Calculated properties

Q: What does DFT (PBEsol) give for tetragonal Ge4SnSiN8 in I-4?
A: The electron effective mass m* is 0.20 m₀.